Calculated properties

At the r²SCAN+rVV10 level, EtOH adsorbed on amorphous InGaZnO4 with 6.9 OH per nm² (molecular adsorbate, areal density 0.86 nm⁻²) (remark: one small patch, and a learned potential made the glass; the surface is metastable, as it has a lower form) shows a shortest bond from adsorbate O to surface Ga of 2.19 Å, a shortest H···O hydrogen-bond distance in O-H···O, adsorbate as donor of 1.64 Å, a maximum change in O–H bond length upon adsorption of 0.038 Å and a maximum change in C–O bond length upon adsorption of 0.012 Å.

According to transition-state theory on optB88-vdW//r²SCAN+rVV10, the reaction O-H* + HfCl4 → O-HfCl3* + HCl at a full inhibitor layer of butyltrihydroxysilane (bound by Si(nBu)(OH)3 + H* → SiC4H11O2* + H2O; 2.8 per nm²) on a-SiO2 with an OH site density of 4.1 sites/nm² (1.45 nm² periodic slab, gas held at 10 Pa) (remark: not checked against measurements; one patch of a glass that a learned potential made; the slab has a lower form; with estimated vibrations) has a log10(k/s⁻¹) from the adsorbed state at 250 °C of 0.8.